First-principles data

crystal	symmetry	functional	remark	result
orthorhombic Lu<sub>2</sub>Cu<sub>2</sub>O<sub>5</sub>	Pna2<sub>1</sub>, No. 33	r²SCAN and HSE06	signs depend on the cell's orientation	d<sub>15</sub> 0.0 pC/N; d<sub>24</sub> -0.1 pC/N; d<sub>31</sub> 0.6 pC/N; d<sub>32</sub> 0.1 pC/N; d<sub>33</sub> 0.0 pC/N
GaTaO4	I41md	r2SCAN	signs depend on the cell's orientation	d<sub>15</sub> -3.7 pC/N; d<sub>31</sub> 0.3 pC/N; d<sub>33</sub> -2.3 pC/N